Simulation summary

## orthorhombic Au2HgSnS2Te2 in No. 42, in the Ag2HgSnS2Te2 lattice
r²SCAN results
remark: doubtful
average nearest-neighbor distance ⟨d_NN⟩: 2.578 Å